Relaxed structures from a DFT study of Mn substituting for Mo at the coincidence interface of tetragonal MoSi2(110) with β-Si3N4(0001)

They can include metastable forms and reference structures, such as a clean host or a free molecule. Learned potentials proposed many of the starting structures, and made any amorphous part.

A periodic cell (MnMo17N32Si60), relaxed in r2SCAN with the first 23 atoms held:
110
Lattice="6.7653 3.9183 0 -6.7868 3.9183 0 -1.0811 -1.0037 25.6823" pbc="T T T"
Si 0.941 5.972 0.062
Si -1.413 4.756 0.24
Mo -3.772 3.502 0.374
Si 0.759 0.897 0.512
Mo 5.305 3.437 0.501
Si 3.086 4.744 0.546
Mo 0.748 3.453 0.586
N -0.237 2.461 22.421
N 4.633 2.502 22.407
N -4.623 2.764 22.398
Si 1.504 2.248 22.485
Si 3.913 4.116 22.478
Si 1.093 5.274 22.542
N 2.167 3.876 22.606
N -2.298 1.153 23.783
N 2.047 1.276 23.806
Si -4.085 3.576 23.821
Si -1.153 2.476 23.9
N -2.33 3.887 23.904
Si -1.728 5.633 23.895
N 0.05 5.395 23.954
Si -2.576 1.001 25.525
Si 1.743 1.267 25.553
Si -2.652 4.105 2.583
Si -0.394 0.182 2.667
Si -4.892 2.813 2.67
Si -0.391 2.8 2.719
Si 4.144 2.789 2.679
Si 1.88 4.104 2.716
Mo -0.387 5.41 2.739
Mo -2.644 1.506 2.76
Mo 1.881 1.483 2.754
Si 0.759 0.849 4.948
Si -1.51 4.771 4.94
Si 3.003 2.149 4.974
Si -1.519 2.151 4.988
Mo -3.771 3.461 4.986
Mo 0.741 3.456 5.001
Mo 5.258 3.458 4.992
Si 3.007 4.774 4.955
Si 0.724 6.064 4.956
Mo -2.642 1.499 7.246
Mo 1.877 1.505 7.238
Si -4.902 2.811 7.227
Si -0.377 2.815 7.245
Si 4.141 2.822 7.24
Mo -0.394 5.427 7.239
Si -0.391 0.186 7.267
Si -2.66 4.109 7.252
Si 1.854 4.113 7.278
Si 0.78 0.873 9.51
Si -1.528 2.162 9.534
Si 2.979 2.157 9.514
Mo -3.793 3.471 9.481
Mo 0.728 3.469 9.493
Mo 5.251 3.474 9.524
Si -1.488 4.777 9.51
Si 2.981 4.791 9.546
Si 0.722 6.069 9.594
Mn 1.918 1.496 11.543
Si -0.388 0.423 11.633
Si -2.688 4.118 11.612
Mo -2.707 1.498 11.694
Si 1.9 3.888 11.791
Mo -0.4 5.491 11.78
Si 4.079 2.614 11.891
Si -5.075 3.207 12.155
Si -0.597 2.912 12.272
N 4.725 2.553 13.71
Si 1.531 2.142 13.761
N -4.569 2.692 13.786
N 2.188 3.864 13.811
Si 4.028 4.184 13.841
Si 1.056 5.237 13.847
N -0.172 2.49 13.938
N -2.319 3.886 15.101
N 1.993 1.328 15.244
Si -4.058 3.651 15.194
Si -1.639 5.517 15.15
N -2.285 1.048 15.312
Si -1.252 2.482 15.255
N 0.109 5.338 15.293
N 2.185 3.865 16.648
N -2.115 6.359 16.64
Si 1.478 2.235 16.674
N -0.283 2.434 16.707
N -4.579 2.817 16.658
Si 3.949 4.059 16.702
Si 1.137 5.303 16.706
N -2.313 0.987 18.14
N 1.953 1.377 18.123
Si -1.284 2.435 18.135
Si -4.095 3.68 18.108
N -2.333 3.868 18.095
N 0.146 5.326 18.143
Si -1.622 5.494 18.098
N 4.682 2.441 19.547
Si 1.467 2.245 19.576
N -0.299 2.422 19.572
N -4.612 2.832 19.551
N 2.178 3.87 19.598
Si 3.943 4.058 19.582
Si 1.126 5.301 19.604
N -2.326 1.008 21.007
N 1.962 1.382 21.012
Si -1.284 2.444 21.02
Si -4.107 3.677 20.995
N -2.343 3.875 21.048
N 0.129 5.311 21.05
Si -1.634 5.505 21.008

A periodic cell (MnMo17N32Si60), relaxed in r2SCAN with the first 23 atoms held:
110
Lattice="6.7653 3.9183 0 -6.7868 3.9183 0 -1.0811 -1.0037 25.6823" pbc="T T T"
Si 0.941 5.972 0.062
Si -1.413 4.756 0.24
Mo -3.772 3.502 0.374
Si 0.759 0.897 0.512
Mo 5.305 3.437 0.501
Si 3.086 4.744 0.546
Mo 0.748 3.453 0.586
N -0.237 2.461 22.421
N 4.633 2.502 22.407
N -4.623 2.764 22.398
Si 1.504 2.248 22.485
Si 3.913 4.116 22.478
Si 1.093 5.274 22.542
N 2.167 3.876 22.606
N -2.298 1.153 23.783
N 2.047 1.276 23.806
Si -4.085 3.576 23.821
Si -1.153 2.476 23.9
N -2.33 3.887 23.904
Si -1.728 5.633 23.895
N 0.05 5.395 23.954
Si -2.576 1.001 25.525
Si 1.743 1.267 25.553
Si -2.613 4.034 2.578
Si -0.352 0.107 2.661
Mo 1.921 1.41 2.748
Si -4.851 2.739 2.663
Si -0.347 2.721 2.715
Si 4.186 2.711 2.666
Si 1.924 4.026 2.714
Mo -0.346 5.338 2.728
Mo -2.602 1.434 2.755
Si 0.837 0.714 4.94
Si -1.434 4.633 4.924
Si 3.085 4.633 4.95
Si 0.801 5.927 4.94
Si -1.44 2.014 4.981
Si 3.075 2.013 4.963
Mo -3.697 3.329 4.97
Mo 0.817 3.32 4.993
Mo 5.333 3.322 4.978
Mo -2.537 1.31 7.225
Mo 1.979 1.317 7.235
Si -4.79 2.621 7.204
Si 4.236 2.619 7.214
Si -2.555 3.917 7.225
Mo -0.28 5.225 7.215
Si -0.283 -0.002 7.251
Si -0.264 2.621 7.253
Si 1.964 3.918 7.273
Mo 5.389 3.215 9.435
Si -1.396 4.529 9.445
Si 0.89 0.627 9.527
Si -1.387 1.896 9.532
Mo -3.633 3.209 9.457
Mo 0.888 3.221 9.544
Si 3.166 4.523 9.518
Si 0.872 5.845 9.501
Si 3.129 1.892 9.579
Mn -2.519 1.23 11.548
Si -0.337 -0.182 11.624
Si -2.4 3.755 11.602
Mo -0.195 5.137 11.615
Mo 1.972 1.14 11.767
Si 2.214 3.857 11.794
Si -4.543 2.493 11.903
Si -0.509 2.163 12.223
Si -2.442 6.187 12.241
N -4.803 3.051 13.701
N 2.046 4.11 13.765
Si 3.89 4.401 13.779
Si 0.857 5.558 13.819
Si 1.458 2.412 13.884
N -0.283 2.63 13.899
N 4.425 2.739 13.949
N -2.429 4.056 15.111
Si -4.179 3.838 15.155
Si -1.771 5.69 15.242
N -2.409 1.237 15.286
N 1.901 1.522 15.303
Si -1.37 2.654 15.252
N -0.01 5.514 15.309
N -4.671 2.966 16.625
N 2.1 4.016 16.648
Si 1.391 2.387 16.721
N -0.372 2.584 16.7
N 4.588 2.592 16.722
Si 3.865 4.212 16.693
Si 1.054 5.451 16.695
N 1.883 1.481 18.131
Si -1.351 2.549 18.146
Si -4.16 3.787 18.093
N -2.398 3.982 18.104
Si -1.679 5.605 18.129
N -2.378 1.102 18.151
N 0.089 5.427 18.15
N -4.65 2.9 19.532
Si 1.425 2.313 19.595
N -0.341 2.496 19.574
N 4.647 2.516 19.584
N 2.142 3.935 19.602
Si 3.906 4.131 19.587
Si 1.091 5.367 19.595
N -2.346 1.046 21.021
N 1.941 1.412 21.005
Si -1.305 2.479 21.032
Si -4.127 3.705 20.991
Si -1.647 5.535 21.008
N -2.363 3.907 21.052
N 0.115 5.342 21.052

A periodic cell (MnMo17N32Si60), relaxed in r2SCAN with the first 23 atoms held:
110
Lattice="6.7653 3.9183 0 -6.7868 3.9183 0 -1.0811 -1.0037 25.6823" pbc="T T T"
Si 0.941 5.972 0.062
Si -1.413 4.756 0.24
Mo -3.772 3.502 0.374
Si 0.759 0.897 0.512
Mo 5.305 3.437 0.501
Si 3.086 4.744 0.546
Mo 0.748 3.453 0.586
N -0.237 2.461 22.421
N 4.633 2.502 22.407
N -4.623 2.764 22.398
Si 1.504 2.248 22.485
Si 3.913 4.116 22.478
Si 1.093 5.274 22.542
N 2.167 3.876 22.606
N -2.298 1.153 23.783
N 2.047 1.276 23.806
Si -4.085 3.576 23.821
Si -1.153 2.476 23.9
N -2.33 3.887 23.904
Si -1.728 5.633 23.895
N 0.05 5.395 23.954
Si -2.576 1.001 25.525
Si 1.743 1.267 25.553
Si -2.593 4.079 2.566
Si -0.332 0.151 2.651
Mo -2.576 1.483 2.735
Mo 1.946 1.459 2.728
Si -4.83 2.785 2.658
Si -0.327 2.768 2.718
Si 4.206 2.756 2.668
Si 1.943 4.074 2.7
Mo -0.32 5.386 2.715
Si 0.872 0.795 4.918
Si 3.115 2.095 4.94
Si -1.398 4.715 4.917
Si 3.12 4.718 4.933
Si 0.838 6.012 4.93
Si -1.406 2.099 4.963
Mo -3.658 3.409 4.952
Mo 0.854 3.404 4.971
Mo 5.37 3.406 4.956
Si -0.23 0.114 7.224
Mo -2.487 1.423 7.204
Mo 2.035 1.429 7.189
Si -4.743 2.734 7.2
Si -0.217 2.741 7.222
Si 4.292 2.736 7.196
Si -2.498 4.036 7.223
Si 2.016 4.039 7.245
Mo -0.233 5.347 7.194
Mo -3.56 3.354 9.423
Mo 5.458 3.368 9.414
Si 0.961 0.766 9.456
Si -1.306 2.051 9.471
Si 3.202 2.08 9.457
Mo 0.935 3.382 9.455
Si -1.295 4.692 9.498
Si 3.215 4.673 9.543
Si 0.928 5.974 9.537
Mn -0.156 5.305 11.547
Si -0.083 -0.084 11.588
Mo 2.08 1.389 11.576
Si -2.477 4.042 11.616
Mo -2.382 1.363 11.713
Si 1.982 4.107 11.822
Si -0.335 2.881 12.012
Si -4.593 2.816 12.19
Si -2.143 6.419 12.228
Si 1.305 2.132 13.827
N -0.461 2.403 13.783
N 1.9 3.893 13.789
Si 0.702 5.298 13.804
N -4.919 2.698 13.927
Si 3.678 4.188 13.92
N 4.361 2.585 13.97
N -2.564 3.889 15.123
Si -1.482 2.497 15.206
Si -4.312 3.644 15.226
N -2.527 1.086 15.339
N 1.768 1.343 15.299
N -0.148 5.287 15.321
Si -1.89 5.513 15.275
Si 1.292 2.253 16.7
N -0.468 2.453 16.661
N 4.49 2.458 16.743
N -4.786 2.827 16.702
N 2.009 3.878 16.661
Si 3.773 4.081 16.744
Si 0.948 5.304 16.701
N 1.811 1.388 18.131
Si -1.418 2.455 18.129
Si -4.241 3.69 18.117
N -2.475 3.881 18.116
N -2.438 1.006 18.163
N 0.013 5.316 18.177
Si -1.753 5.501 18.154
Si 1.381 2.255 19.583
N -0.385 2.439 19.554
N 4.601 2.451 19.598
N -4.704 2.838 19.567
N 2.1 3.876 19.612
Si 3.865 4.068 19.608
Si 1.044 5.303 19.606
N -2.363 1.018 21.016
N 1.918 1.386 21.006
Si -1.32 2.453 21.027
Si -4.149 3.681 20.989
Si -1.667 5.501 21.023
N -2.383 3.878 21.059
N 0.091 5.306 21.073

A periodic cell (MnMo17N32Si60), relaxed in r2SCAN with the first 23 atoms held:
110
Lattice="6.7653 3.9183 0 -6.7868 3.9183 0 -1.0811 -1.0037 25.6823" pbc="T T T"
Si 0.941 5.972 0.062
Si -1.413 4.756 0.24
Mo -3.772 3.502 0.374
Si 0.759 0.897 0.512
Mo 5.305 3.437 0.501
Si 3.086 4.744 0.546
Mo 0.748 3.453 0.586
N -0.237 2.461 22.421
N 4.633 2.502 22.407
N -4.623 2.764 22.398
Si 1.504 2.248 22.485
Si 3.913 4.116 22.478
Si 1.093 5.274 22.542
N 2.167 3.876 22.606
N -2.298 1.153 23.783
N 2.047 1.276 23.806
Si -4.085 3.576 23.821
Si -1.153 2.476 23.9
N -2.33 3.887 23.904
Si -1.728 5.633 23.895
N 0.05 5.395 23.954
Si -2.576 1.001 25.525
Si 1.743 1.267 25.553
Si -2.636 4.1 2.572
Si -0.378 0.177 2.653
Mo -2.626 1.502 2.739
Mo 1.898 1.48 2.732
Si -4.876 2.808 2.658
Si -0.377 2.793 2.707
Si 4.158 2.781 2.662
Si 1.896 4.099 2.703
Mo -0.369 5.405 2.717
Si 0.787 0.836 4.916
Si 3.032 2.136 4.937
Si -1.483 4.76 4.919
Si 3.033 4.766 4.928
Si 0.754 6.055 4.935
Si -1.493 2.145 4.959
Mo 0.768 3.447 4.97
Mo 5.286 3.447 4.956
Mo -3.744 3.451 4.96
Si -0.356 0.172 7.213
Mo -2.606 1.488 7.206
Mo 1.915 1.486 7.186
Si -4.853 2.802 7.235
Si -0.338 2.797 7.209
Si 4.175 2.808 7.184
Si -2.631 4.088 7.243
Si 1.894 4.099 7.233
Mo -0.355 5.414 7.2
Mn -3.701 3.472 9.317
Si 0.813 0.8 9.407
Si 3.049 2.115 9.407
Mo 5.295 3.436 9.444
Mo 0.772 3.468 9.42
Si -1.519 2.164 9.48
Si -1.448 4.754 9.453
Si 3.017 4.804 9.482
Si 0.803 6.068 9.564
Mo 1.916 1.43 11.504
Si -2.672 4.016 11.472
Si -0.43 0.348 11.576
Mo -2.694 1.484 11.627
Mo -0.344 5.433 11.74
Si 1.925 3.93 11.802
Si 4.145 2.572 11.896
Si -0.515 2.81 12.252
Si -5.166 3.09 12.291
N 4.707 2.542 13.716
Si 1.515 2.148 13.839
N 2.185 3.854 13.849
Si 4.008 4.187 13.833
N -4.642 2.662 13.903
Si 1.027 5.191 13.909
N -0.195 2.49 13.967
N -2.361 3.879 15.125
Si -4.096 3.645 15.248
Si -1.68 5.505 15.167
N -2.307 1.043 15.314
N 1.972 1.328 15.308
Si -1.284 2.483 15.272
N 0.061 5.299 15.33
Si 1.449 2.237 16.713
N -0.311 2.435 16.726
N -4.614 2.811 16.703
N 2.158 3.866 16.674
Si 3.923 4.061 16.709
Si 1.106 5.296 16.735
N -2.142 6.359 16.652
N -2.334 0.988 18.148
Si -1.309 2.437 18.149
Si -4.12 3.68 18.135
N -2.359 3.869 18.113
Si -1.648 5.494 18.111
N 1.932 1.377 18.152
N 0.118 5.323 18.168
Si 1.451 2.248 19.594
N -0.314 2.425 19.581
N 4.664 2.443 19.558
N -4.629 2.83 19.571
N 2.162 3.872 19.612
Si 3.927 4.06 19.59
Si 1.11 5.301 19.618
N -2.334 1.01 21.011
N 1.956 1.383 21.02
Si -1.293 2.446 21.028
Si -4.113 3.679 21.003
Si -1.642 5.504 21.013
N -2.351 3.876 21.056
N 0.119 5.31 21.061

A periodic cell (MnMo17N32Si60), relaxed in r2SCAN with the first 23 atoms held:
110
Lattice="6.7653 3.9183 0 -6.7868 3.9183 0 -1.0811 -1.0037 25.6823" pbc="T T T"
Si 0.941 5.972 0.062
Si -1.413 4.756 0.24
Mo -3.772 3.502 0.374
Si 0.759 0.897 0.512
Mo 5.305 3.437 0.501
Si 3.086 4.744 0.546
Mo 0.748 3.453 0.586
N -0.237 2.461 22.421
N 4.633 2.502 22.407
N -4.623 2.764 22.398
Si 1.504 2.248 22.485
Si 3.913 4.116 22.478
Si 1.093 5.274 22.542
N 2.167 3.876 22.606
N -2.298 1.153 23.783
N 2.047 1.276 23.806
Si -4.085 3.576 23.821
Si -1.153 2.476 23.9
N -2.33 3.887 23.904
Si -1.728 5.633 23.895
N 0.05 5.395 23.954
Si -2.576 1.001 25.525
Si 1.743 1.267 25.553
Si -0.36 0.164 2.645
Si -4.862 2.795 2.636
Si -2.62 4.09 2.556
Mo -2.607 1.493 2.72
Mo 1.916 1.468 2.717
Si -0.361 2.776 2.695
Si 4.173 2.767 2.654
Si 1.916 4.085 2.691
Mo -0.352 5.394 2.691
Si 0.815 0.814 4.899
Si -1.459 2.115 4.935
Si 3.063 2.116 4.923
Mo -3.714 3.429 4.923
Mo 0.799 3.421 4.942
Mo 5.315 3.422 4.934
Si -1.455 4.735 4.881
Si 3.065 4.735 4.904
Si 0.782 6.032 4.897
Si -4.822 2.758 7.146
Mo -0.315 5.379 7.15
Si -0.326 0.134 7.219
Mo -2.564 1.447 7.158
Mo 1.958 1.453 7.159
Si -0.304 2.765 7.18
Si 4.227 2.772 7.198
Si -2.574 4.063 7.176
Si 1.939 4.063 7.195
Mn 5.377 3.422 9.287
Si 0.827 0.772 9.395
Si -1.432 2.053 9.435
Si 3.14 2.135 9.418
Mo -3.685 3.412 9.351
Mo 0.828 3.386 9.363
Si -1.414 4.749 9.411
Si 0.812 6.024 9.425
Si 3.095 4.697 9.461
Si -0.459 0.131 11.467
Mo 1.956 1.427 11.502
Si -2.533 3.986 11.53
Mo -2.624 1.384 11.59
Mo -0.227 5.373 11.563
Si 1.969 3.888 11.866
Si 4.295 2.413 12.211
Si -0.414 2.67 12.158
Si -5.125 3.09 12.294
N 2.058 3.883 13.847
Si 1.464 2.14 13.852
N -0.269 2.46 13.919
N -4.759 2.684 13.945
Si 3.852 4.235 13.919
Si 0.879 5.231 13.896
N 4.464 2.602 13.966
N -2.432 3.899 15.144
N 1.903 1.336 15.326
Si -1.345 2.511 15.262
Si -4.17 3.651 15.266
Si -1.777 5.533 15.268
N -2.401 1.106 15.364
N -0.03 5.308 15.362
Si 1.398 2.253 16.723
N -0.36 2.457 16.717
N 4.588 2.467 16.741
N -4.675 2.823 16.724
N 2.106 3.882 16.686
Si 3.868 4.088 16.749
Si 1.046 5.309 16.743
Si -4.16 3.691 18.143
N -2.397 3.884 18.131
N -2.37 1.01 18.177
N 1.891 1.388 18.158
Si -1.344 2.456 18.154
N 0.082 5.326 18.193
Si -1.682 5.507 18.157
Si 1.428 2.257 19.599
N -0.335 2.438 19.582
N 4.643 2.454 19.596
N -4.653 2.837 19.581
N 2.144 3.878 19.625
Si 3.907 4.07 19.61
Si 1.091 5.306 19.625
N -2.343 1.02 21.023
N 1.945 1.386 21.02
Si -1.302 2.452 21.032
Si -4.123 3.683 21.004
Si -1.648 5.503 21.026
N -2.361 3.879 21.066
N 0.11 5.309 21.073

A periodic cell (MnMo17N32Si60, net moment 3 μB), relaxed in r2SCAN with the first 23 atoms held:
110
Lattice="6.7653 3.9183 0 -6.7868 3.9183 0 -1.0811 -1.0037 25.6823" pbc="T T T"
Si 0.941 5.972 0.062
Si -1.413 4.756 0.24
Mo -3.772 3.502 0.374
Si 0.759 0.897 0.512
Mo 5.305 3.437 0.501
Si 3.086 4.744 0.546
Mo 0.748 3.453 0.586
N -0.237 2.461 22.421
N 4.633 2.502 22.407
N -4.623 2.764 22.398
Si 1.504 2.248 22.485
Si 3.913 4.116 22.478
Si 1.093 5.274 22.542
N 2.167 3.876 22.606
N -2.298 1.153 23.783
N 2.047 1.276 23.806
Si -4.085 3.576 23.821
Si -1.153 2.476 23.9
N -2.33 3.887 23.904
Si -1.728 5.633 23.895
N 0.05 5.395 23.954
Si -2.576 1.001 25.525
Si 1.743 1.267 25.553
Si -0.355 0.151 2.638
Si -4.854 2.785 2.629
Si 4.179 2.753 2.64
Si -2.615 4.078 2.551
Mo -2.601 1.48 2.719
Mo 1.922 1.455 2.711
Si -0.355 2.763 2.686
Si 1.922 4.073 2.684
Mo -0.347 5.385 2.686
Si 0.827 0.796 4.882
Si -1.453 2.095 4.921
Si 3.07 2.096 4.905
Mo -3.705 3.413 4.924
Mo 0.808 3.401 4.934
Mo 5.329 3.398 4.93
Si -1.443 4.711 4.866
Si 3.08 4.72 4.891
Si 0.796 6.008 4.882
Si -4.804 2.737 7.14
Si -0.292 2.733 7.143
Si -0.292 0.11 7.177
Mo -2.547 1.418 7.154
Mo 1.955 1.455 7.17
Si 4.232 2.732 7.154
Si -2.561 4.036 7.165
Si 1.963 4.041 7.153
Mo -0.282 5.324 7.153
Mo -3.63 3.366 9.332
Si 0.873 0.732 9.414
Si -1.391 2.049 9.427
Si 3.145 2.049 9.429
Mn 0.851 3.349 9.388
Mo 5.391 3.362 9.351
Si -1.399 4.676 9.403
Si 3.122 4.663 9.435
Si 0.865 5.994 9.419
Mo 1.963 1.428 11.518
Mo -0.154 5.232 11.524
Si -0.255 0.008 11.587
Mo -2.556 1.336 11.563
Si -2.511 3.957 11.576
Si 2.082 3.931 11.963
Si -0.43 2.494 12.23
Si 4.404 2.493 12.164
Si -4.642 2.928 12.254
Si 1.483 2.206 13.901
N 4.472 2.637 13.94
N 2.076 3.936 13.878
Si 3.877 4.296 13.907
Si 0.859 5.296 13.912
N -0.25 2.496 13.972
N -4.842 2.757 13.985
N -2.453 3.924 15.146
Si -1.355 2.547 15.291
Si -4.198 3.679 15.279
Si -1.796 5.56 15.262
N -2.398 1.134 15.375
N 1.919 1.383 15.355
N -0.054 5.318 15.375
Si 1.392 2.287 16.746
N -0.367 2.487 16.74
N 4.573 2.492 16.74
N -4.697 2.851 16.737
N 2.096 3.915 16.701
Si 1.03 5.334 16.75
Si 3.859 4.115 16.753
N -2.409 3.903 18.138
N -2.377 1.029 18.186
N 1.885 1.409 18.171
Si -1.353 2.476 18.169
Si -4.172 3.711 18.151
N 0.069 5.344 18.201
Si -1.695 5.526 18.155
Si 1.422 2.271 19.609
N -0.341 2.452 19.592
N 4.635 2.466 19.599
N -4.661 2.849 19.585
N 2.137 3.892 19.633
Si 3.9 4.082 19.614
Si 1.083 5.318 19.627
N -2.346 1.026 21.028
N 1.943 1.391 21.023
Si -1.307 2.458 21.038
Si -4.126 3.689 21.006
Si -1.652 5.509 21.023
N -2.365 3.885 21.07
N 0.106 5.315 21.077

A slab (MnMo17N32Si60, net moment 2.8 μB), relaxed in r2SCAN with the first 23 atoms held:
110
Lattice="6.7653 3.9183 0 -6.7868 3.9183 0 0 0 36.77" pbc="T T F"
N -0.237 2.461 15.292
N -4.623 2.764 15.269
Si 3.913 4.116 15.349
N -2.154 6.42 15.278
Si 1.504 2.248 15.356
Si 1.093 5.274 15.412
N 2.167 3.876 15.477
N 2.047 1.276 16.677
Si -4.085 3.576 16.692
N 4.467 5.071 16.654
Si -1.153 2.476 16.771
N -2.33 3.887 16.775
N 0.05 5.395 16.824
Si -1.728 5.633 16.766
Si 1.743 1.267 18.424
Si 4.189 4.919 18.395
Si -0.14 4.968 18.615
Si -2.494 3.752 18.793
Mo 1.912 6.416 18.927
Mo -0.333 2.449 19.139
Si 2.005 3.74 19.099
Si 6.443 3.812 19.066
Mo -2.563 6.351 19.054
N 2.169 3.867 6.498
N -0.301 2.463 6.699
N -4.592 2.795 6.699
N -2.16 6.348 6.704
Si 1.282 2.416 6.935
Si 3.868 3.822 6.936
Si 1.354 5.358 6.942
Si -1.312 2.446 8.045
Si -4.104 3.682 8.044
Si -1.639 5.48 8.048
N 1.977 1.416 8.137
N -2.353 3.869 8.073
N 4.381 4.925 8.137
N 0.143 5.256 8.146
N 2.169 3.867 9.544
Si 1.424 2.241 9.604
N -0.336 2.396 9.563
N -4.634 2.862 9.563
Si 3.951 4.034 9.604
Si 1.13 5.324 9.614
N -2.081 6.352 9.566
N 1.94 1.386 11.025
Si -1.308 2.441 11.001
Si -4.111 3.687 10.997
N -2.352 3.87 11.017
N 4.431 4.91 11.022
N 0.135 5.306 11.041
Si -1.632 5.486 11.004
N -0.31 2.424 12.444
N -4.625 2.834 12.44
N -2.109 6.363 12.444
Si 1.453 2.251 12.467
N 2.172 3.87 12.489
Si 3.936 4.058 12.466
Si 1.123 5.301 12.49
N 1.958 1.383 13.893
Si -1.289 2.448 13.892
Si -4.109 3.679 13.871
N -2.347 3.876 13.938
N 4.435 4.931 13.885
N 0.124 5.307 13.933
Si -1.637 5.502 13.889
Si -3.727 3.094 21.124
Si 3.069 1.777 21.207
Si 5.296 3.089 21.206
Si 0.799 5.723 21.201
Mo 0.807 0.473 21.292
Si -1.466 1.788 21.253
Si 0.805 3.095 21.254
Mo -1.462 4.402 21.274
Mo 3.048 4.415 21.297
Si 1.933 1.134 23.492
Mo -0.328 2.443 23.53
Mo 4.189 2.444 23.526
Si -2.576 3.756 23.453
Si 1.942 3.761 23.472
Si 6.459 3.754 23.464
Si -0.344 5.048 23.476
Si 4.177 5.056 23.508
Mo 1.927 6.362 23.516
Si -3.719 3.097 25.744
Si 0.802 5.716 25.746
Mo 0.812 0.486 25.758
Si -1.443 1.794 25.758
Si 3.079 1.797 25.752
Si 0.802 3.094 25.756
Si 5.313 3.09 25.751
Mo -1.456 4.403 25.775
Mo 3.059 4.404 25.78
Si 1.934 1.133 27.992
Mo -0.316 2.433 28.014
Mo 4.196 2.444 28.039
Si -2.567 3.754 28.046
Si 6.457 3.754 27.995
Si -0.341 5.043 28.045
Si 4.17 5.053 28.047
Mo 1.92 6.374 28.01
Si 1.945 3.764 28.05
Mn 0.813 0.485 30.111
Mo -1.452 4.396 30.2
Mo 3.056 4.411 30.201
Si -1.412 1.814 30.295
Si 3.065 1.789 30.284
Si -3.751 3.075 30.294
Si 0.766 3.072 30.295
Si 5.325 3.099 30.285
Si 0.837 5.735 30.29

A slab (MnMo17N32Si60), relaxed in r2SCAN with the first 23 atoms held:
110
Lattice="6.7653 3.9183 0 -6.7868 3.9183 0 0 0 36.77" pbc="T T F"
N -0.237 2.461 15.292
N -4.623 2.764 15.269
Si 3.913 4.116 15.349
N -2.154 6.42 15.278
Si 1.504 2.248 15.356
Si 1.093 5.274 15.412
N 2.167 3.876 15.477
N 2.047 1.276 16.677
Si -4.085 3.576 16.692
N 4.467 5.071 16.654
Si -1.153 2.476 16.771
N -2.33 3.887 16.775
N 0.05 5.395 16.824
Si -1.728 5.633 16.766
Si 1.743 1.267 18.424
Si 4.189 4.919 18.395
Si -0.14 4.968 18.615
Si -2.494 3.752 18.793
Mo 1.912 6.416 18.927
Mo -0.333 2.449 19.139
Si 2.005 3.74 19.099
Si 6.443 3.812 19.066
Mo -2.563 6.351 19.054
N 2.168 3.865 6.497
N -0.301 2.461 6.699
N -4.592 2.792 6.699
N -2.161 6.346 6.704
Si 1.282 2.415 6.935
Si 3.867 3.82 6.936
Si 1.353 5.356 6.941
Si -1.313 2.444 8.045
Si -4.104 3.68 8.044
Si -1.639 5.478 8.049
N 1.977 1.414 8.137
N -2.353 3.867 8.074
N 4.38 4.923 8.137
N 0.142 5.254 8.146
N 2.168 3.865 9.543
Si 1.424 2.239 9.603
N -0.336 2.394 9.563
N -4.634 2.86 9.563
Si 3.95 4.032 9.604
Si 1.129 5.323 9.615
N -2.081 6.351 9.566
N 1.94 1.385 11.024
Si -1.309 2.44 11.001
Si -4.111 3.686 10.997
N -2.352 3.869 11.017
N 4.43 4.909 11.022
N 0.135 5.305 11.041
Si -1.632 5.485 11.004
N -0.31 2.424 12.444
N -4.625 2.833 12.44
N -2.109 6.363 12.444
Si 1.453 2.25 12.466
N 2.172 3.87 12.489
Si 3.936 4.058 12.466
Si 1.123 5.3 12.49
N 1.958 1.383 13.893
Si -1.289 2.447 13.892
Si -4.11 3.679 13.871
N -2.347 3.876 13.938
N 4.435 4.931 13.885
N 0.124 5.307 13.933
Si -1.637 5.502 13.889
Si -3.728 3.093 21.122
Si 3.068 1.777 21.205
Si 5.295 3.089 21.205
Si 0.798 5.722 21.198
Mo 0.806 0.472 21.292
Si -1.466 1.788 21.252
Si 0.804 3.095 21.255
Mo -1.462 4.4 21.276
Mo 3.046 4.416 21.301
Si -2.578 3.754 23.447
Si 1.932 1.137 23.489
Mo -0.328 2.44 23.538
Mo 4.188 2.443 23.525
Si 1.939 3.758 23.474
Si 6.456 3.756 23.461
Si -0.343 5.047 23.47
Si 4.18 5.056 23.511
Mo 1.924 6.366 23.518
Si 3.075 1.792 25.744
Si -3.72 3.098 25.735
Si 5.319 3.091 25.742
Si 0.801 5.717 25.736
Mo 0.808 0.491 25.773
Si -1.431 1.804 25.784
Si 0.786 3.088 25.783
Mo -1.454 4.399 25.77
Mo 3.059 4.403 25.772
Si 1.902 1.149 28.015
Mn -0.324 2.445 27.953
Mo 4.189 2.454 27.998
Si -2.549 3.739 28.014
Si 1.935 3.753 28.009
Si 6.458 3.788 28.016
Si -0.339 5.018 28.012
Si 4.183 5.054 28.006
Mo 1.931 6.353 27.995
Mo 0.79 0.52 30.137
Mo -1.437 4.367 30.136
Si -1.415 1.818 30.154
Si 0.768 3.069 30.154
Mo 3.059 4.403 30.154
Si 3.101 1.809 30.275
Si -3.748 3.079 30.274
Si 0.824 5.74 30.272
Si -1.493 6.983 30.276
